First-principles data

Mn₃TeO₆ [#148] | r2SCAN+U | Mn phonon band center 190 cm^-1 | Te phonon band center 257 cm^-1 | O phonon band center 428 cm^-1
Cu₂BeSiS₄ [#121], holes | HSE06 with spin–orbit coupling | (PF/τ)_max (300 K) 9.8 ×10¹⁰ W/(m K² s) | (PF/τ)_max (600 K) 34 ×10¹⁰ W/(m K² s) | (PF/τ)_max (900 K) 59 ×10¹⁰ W/(m K² s)
Sr₆SnO₈ [#225], at 300 K | DFT (r2SCAN) | median MFP of heat-carrying phonons 56 nm | median group velocity vg of the heat carriers 3.1 km s⁻¹ | median heat-carrier lifetime 15 ps
Ba₂Cu₂ZrSe₅ [#12], at 300 K | r2SCAN+rVV10 | lattice thermal conductivity along the a axis within a single 100 nm grain 0.97 W m⁻¹ K⁻¹ | b-axis κph within one 100 nm crystallite 2.0 W m⁻¹ K⁻¹ | lattice thermal conductivity along the c axis within a single 100 nm grain 0.78 W m⁻¹ K⁻¹
Ca₄HoO(BO₃)₃ [#8] | hybrid DFT (HSE06) | ε∞ 2.89 | refractive index n 1.70 | refractive index anisotropy (Δn) 0.038 | electronic zero-frequency reflectivity R(0) 0.067 | electronic polarizability 20.4 Å³ per formula unit
ordered CdTe₀.₇₅Se₀.₂₅ [#215], holes | HSE06 with spin–orbit coupling | thermopower at 600 K for a doping level of 1e+18 cm⁻³ 568 μV/K | thermopower at 600 K for a doping level of 1e+19 cm⁻³ 371 μV/K | thermopower at 600 K for a doping level of 1e+20 cm⁻³ 186 μV/K | thermopower at 600 K for a doping level of 1e+21 cm⁻³ 65 μV/K
YAuO₃ [#11], at 600 K | DFT (r2SCAN) | v_median of heat carriers along the axis of largest κ 2.2 km s⁻¹ | median phonon lifetime (heat-carrying modes, κ_max direction) 5.3 ps
K₂ZnTe₂ [#72] | r2SCAN+rVV10 | volume 35 Å3/atom
BaCuScTe₃ [#63], holes | r2SCAN with spin–orbit coupling (remark: The undoped crystal's own electrons and holes change the coefficient by 10 μV/K or more up to 10¹⁹ per cm³ at 600 K and up to 10¹⁹ at 900 K, and the second set's often at heavier doping and lower temperature too. Those values hang on the gap, and on giving electrons and holes the same relaxation time. r2SCAN usually makes a gap too narrow. HSE06 gives these bands a gap of 0.60 eV) | thermopower at 600 K for a doping level of 1e+18 cm⁻³ 120 μV/K | thermopower at 600 K for a doping level of 1e+19 cm⁻³ 244 μV/K | thermopower at 600 K for a doping level of 1e+20 cm⁻³ 130 μV/K | thermopower at 600 K for a doping level of 1e+21 cm⁻³ 40 μV/K
SrCoN₃ [#12] | r2SCAN and HSE06 | static dielectric constant ε0 10
Mg₂Ta₂O₇ [#2], electron carriers | HSE06 with spin–orbit coupling | thermopower at 900 K for a doping level of 1e+18 cm⁻³ -768 μV/K | thermopower at 900 K for a doping level of 1e+19 cm⁻³ -569 μV/K | thermopower at 900 K for a doping level of 1e+20 cm⁻³ -372 μV/K | thermopower at 900 K for a doping level of 1e+21 cm⁻³ -181 μV/K
RbPb₂Br₅ [#140] | r2SCAN+rVV10 | Rb phonon band center 67 cm^-1 | Pb phonon band center 57 cm^-1 | Br phonon band center 91 cm^-1
Rb₃TaS₄ [#62] | r2SCAN+rVV10 | root-mean-square displacement of Rb along one axis at 298 K 0.172 angstrom | root-mean-square displacement of Ta along one axis at 298 K 0.124 angstrom | root-mean-square displacement of S along one axis at 298 K 0.160 angstrom
Sr₃V₂O₃S₄ [#173] | DFT (r2SCAN) | ΔE_hull 0.0 meV per atom | cohesive energy per atom 5.31 eV per atom | crystallographic density Dx 3.76 g/cm^3
CsNaTe [#129], electron carriers | HSE06 with spin–orbit coupling | (PF/τ)_max (300 K) 2.2 ×10¹⁰ W/(m K² s) | (PF/τ)_max (600 K) 8.1 ×10¹⁰ W/(m K² s) | (PF/τ)_max (900 K) 16 ×10¹⁰ W/(m K² s)
TiGeSi [#15], at 600 K | DFT (r2SCAN) (remark: metallic, and in good metals electrons carry most of the heat; by r2SCAN, their part is 55 W/(m K) at 300 K; the lattice part leaves out scattering by electrons, so may be too high) | lattice heat conductivity 5.6 W m⁻¹ K⁻¹ | isotopically pure lattice thermal conductivity 5.7 W m⁻¹ K⁻¹ | polycrystalline lattice thermal conductivity (100 nm grain size) 4.1 W m⁻¹ K⁻¹ | lattice thermal diffusivity (D_lat) 2.1 mm²/s | isochoric heat capacity Cv 2.70 MJ/(m³ K) | heat-capacity-weighted mean anharmonic linewidth relative to frequency (%) 1.7